Crystal	Space group	System	expt.	Method	Result
magnetite (Fe$_3$O$_4$)	Fd$\bar{3}$m	-	saturation moment per atom 0.6 μB (0 K)	WC	total magnetic moment per atom 1.8 Bohr magnetons per atom
ZrNbRe2	P4/mmm	-	-	r2SCAN meta-GGA	lattice constant a 3.233 Å; unit cell dimension c 6.512 Å; density ρ 13.58 g/cm³; average nearest-neighbor distance 2.786 Å; min. Zr–1NN distance 2.849 Å; longest center-to-vertex distance in the Zr coordination polyhedron 2.849 Å
WAlO$_4$	C2/m	-	-	r²SCAN0	calculated band gap E$_g$ 3.3 eV
BCl$_3$	P6$_3$/m	at 2 GPa	-	PBEsol+D3	softest optical mode frequency at q = 0 (negative if unstable) 69.16 cm-1
YCuSnSe$_2$S	Cc	+2.4% biaxial strain in the (100) plane	-	r2SCAN meta-GGA	longest center-to-vertex distance in the Cu coordination polyhedron 2.585 Å; ε$_⊥$ (normal to the (100) plane) -1.053 %
Ta$_2$W$_4$Mo	R$\bar{3}$m	-	-	HSE06 hybrid DFT	softest optical mode frequency at q = 0 (negative if unstable) 136.9 cm-1
Ag$_2$InGaO$_4$	Pnnm	-	-	PET-MAD-S 1.6+D3(BJ) (machine-learned potential)	softest optical mode frequency at q = 0 (negative if unstable) 23.78 cm-1; average lattice thermal conductivity at 300 K 10.97 W/(m K); direction-averaged lattice contribution to the thermal conductivity at 300 K with every element isotopically pure 11.04 W/(m K)
Ga2Al3O8	C2/m	-2% biaxial strain in the (010) plane	-	r2SCAN meta-GGA	lattice constant a 9.534 Å; cell parameter along the b axis 5.787 Å; unit cell dimension c 4.798 Å; density ρ 4.705 g/cm³; average nearest-neighbor distance 1.843 Å; min. Al–1NN distance 1.856 Å